Simulation summary

With r2SCAN+D3(BJ), we obtain for gallium lead bromide (Ga$_{2}$PbBr$_{6}$) (space group R3) ((0001) plane strained biaxially by -4.5%, remaining dimensions unchanged) an E$_{strain}$ of 14.69 meV atom⁻¹ and an average in-plane normal stress (+ tensile, − compressive) of -1.863 GPa.

With PBEsol, we obtain for fergusonite lutetium tantalate (space group C2/c) ((001) biaxial strain, ε = -1.6%) an E$_{strain}$ of 5.172 meV atom⁻¹ and an average in-plane normal stress (+ tensile, − compressive) of -4.530 GPa.

Calculations on MgO (space group Fm-3m) (+1.5% uniaxial strain along [111], other dimensions held) with rigid-ion Morse (force field) yield an E$_{strain}$ of 2.036 meV atom⁻¹ and a stress along the uniaxial loading direction (positive for tension) of 4.534 GPa.

With PET-MAD-S 1.6 (machine-learned potential), we obtain for Si2CSn (space group Fmm2) (+2.4% biaxial strain in the (001) plane) an E$_{strain}$ of 13.29 meV atom⁻¹ and an average in-plane normal stress (+ tensile, − compressive) of 4.656 GPa.

Calculations on Fe$_{2}$Sr$_{2}$OS$_{2}$Cl$_{2}$ (space group I4/mmm) (ε = +2% along [001], all other strain components zero) with MACE-MPA-0 (machine-learned potential) yield an E$_{strain}$ of 2.366 meV atom⁻¹ and a stress along the uniaxial loading direction (positive for tension) of 1.827 GPa.

With PET-MAD-S 1.6 (machine-learned potential), we obtain for Ti3Ru (space group Immm) (-2% biaxial strain in the (001) plane) an E$_{strain}$ of 10.89 meV atom⁻¹ and an average in-plane normal stress (+ tensile, − compressive) of -5.510 GPa.

Calculations on tetragonal strontium hafnate ((110) plane strained biaxially by +1.5%, remaining dimensions unchanged) with r2SCAN yield an E$_{strain}$ of 8.087 meV atom⁻¹ and an average in-plane normal stress (+ tensile, − compressive) of 6.083 GPa.

With HSE06, we obtain for the W-Nb-Mo compound W$_{8}$NbMo (space group P-1) ((001) plane strained biaxially by -4.5%, remaining dimensions unchanged) an E$_{strain}$ of 160.7 meV atom⁻¹ and an average in-plane normal stress (+ tensile, − compressive) of -40.00 GPa.

With SevenNet-l3i5 (machine-learned potential), we obtain for the Pt-Au compound PtAu$_{3}$ (space group C2/m) ((001) biaxial strain, ε = -2.4%) an E$_{strain}$ of 8.409 meV atom⁻¹ and an average in-plane normal stress (+ tensile, − compressive) of -3.394 GPa.

Calculations on vanadium molybdenum fluoride (VMoF$_{6}$) (space group R-3) (+2.25% [11-20] uniaxial strain) with MACE-MPA-0 (machine-learned potential) yield an E$_{strain}$ of 0.961 meV atom⁻¹ and a stress along the uniaxial loading direction (positive for tension) of 0.944 GPa.

With PBEsol, we obtain for gallium aluminum arsenide (GaAlAs$_{2}$) (space group P3m1) ((0001) biaxial strain, ε = +1%) an E$_{strain}$ of 2.079 meV atom⁻¹ and an average in-plane normal stress (+ tensile, − compressive) of 1.572 GPa.

Calculations on β-lead dioxide ((100) biaxial strain, ε = +2.4%) with HSE06 yield an E$_{strain}$ of 7.622 meV atom⁻¹ and an average in-plane normal stress (+ tensile, − compressive) of 3.850 GPa.

With PBEsol, we obtain for barium lanthanum niobium oxide (Ba$_{2}$LaNbO$_{6}$) (space group R-3) ((0001) biaxial strain, ε = -1.6%) an E$_{strain}$ of 5.489 meV atom⁻¹ and an average in-plane normal stress (+ tensile, − compressive) of -3.414 GPa.

Calculations on Ca2Cd3Se4Te (space group Cm) (+2.25% uniaxial strain along [100], other dimensions held) with optB88-vdW yield an E$_{strain}$ of 3.572 meV atom⁻¹ and a stress along the uniaxial loading direction (positive for tension) of 1.864 GPa.

With BEEF-vdW, we obtain for YBaSe$_{2}$F (space group P4/mmm) ((001) biaxial strain, ε = -2%) an E$_{strain}$ of 10.33 meV atom⁻¹ and an average in-plane normal stress (+ tensile, − compressive) of -3.006 GPa.

With rigid-ion Morse (force field), we obtain for zirconium titanium oxide (Zr$_{3}$TiO$_{8}$) (space group P-43m) ((001) biaxial strain, ε = -1.6%) an E$_{strain}$ of 10.74 meV atom⁻¹ and an average in-plane normal stress (+ tensile, − compressive) of -10.01 GPa.